At the r2SCAN ΔSCF level, an O atom (neighbours In at 2.14 Å (which has 5 O), In at 2.17 Å (6 O), Zn at 2.18 Å (5 O), In at 2.19 Å (6 O); 2.9 Å from the defect) at an O vacancy holding one H (charge +1; as H on metal; the missing O was bonded to 1 In and 2 Ga; nearest metals Ga at 1.7 Å, In at 2.7 Å, Ga at 2.9 Å, Ga at 3.0 Å and Zn at 3.1 Å) in amorphous In-Ga-Zn oxide (In:Ga:Zn = 1:2:1) (remark: not checked against measurements; a learned potential made the glass; without the cell's charged background, about 0.2 eV higher per unit of positive charge) shows an O 1s core-level shift (CLS) from the mean O binding energy in the pristine film of -0.92 eV.

According to r²SCAN, an interstitial H atom adjacent to an O-site vacancy in monoclinic hafnium(IV) oxide (P2<sub>1</sub>/c, no. 14) (O sublattice position coordinated by 4 Hf atoms, mean separation 2.20 Å, total spin magnetization 1 μB (charge state 0), 0 μB (charge state -1), metastable state of the 0 defect) (remark: one charge is never the lowest (negative U); from an extrapolated curve; such values missed their lab check) has a lattice relaxation energy in charge state -1, starting from the relaxed structure of charge state 0 of 0.93 eV.